First-principles data

compound	symmetry	system	method	magnetic moment [μB per atom]
NiRhIrTa	Pmmm	constrained to the HfIrRhNi lattice	mBEEF	0.2